DFT results

With r2SCAN+rVV10, we obtain for cation-codoped polar orthorhombic ZrO2 containing Sr (3.12% of cation sites) and Nb (6.25% of cation sites) (relaxed lattice parameters and positions (zero stress), one Zr29Nb2SrO64 SQS, no configurational averaging) an effective CN of Nb of 6.5, a d_mean(Nb), bond length of 2.047 Å, an effective CN of Zr of 6.7, a d_mean(Zr), bond length of 2.145 Å, an effective CN of Sr of 6.9 and a d_mean(Sr), bond length of 2.388 Å.